First-principles data

diffusion Monte Carlo on cohesion (with LDA's fixed nodes) gives Al₅Sb₃Te₃ (Pmm2, orthorhombic) a DMC cohesive energy of 3.43 eV atom⁻¹.

diffusion Monte Carlo on cohesion (with LDA's fixed nodes) gives C₆O₂F₄ (P2₁/c, monoclinic) a DMC cohesive energy of 5.29 eV atom⁻¹.

diffusion Monte Carlo on cohesion (with LDA's fixed nodes) predicts that SeS₇ (P1̄, triclinic) has a DMC cohesive energy of 2.81 eV atom⁻¹.

diffusion Monte Carlo on cohesion (with LDA's fixed nodes) predicts that C₄P₂F₁₂ (P1̄, triclinic) has a DMC cohesive energy of 4.16 eV atom⁻¹.